Computed values

At the r2SCAN+rVV10 level, a (001) superlattice of rutile TiO2 and GeO2 (5 and 1 cation planes in turn, stress-free) (remark: not checked against measurements) shows an E − [0.833 E(rutile TiO2) + 0.167 E(rutile GeO2)] of 40.9 meV per formula unit.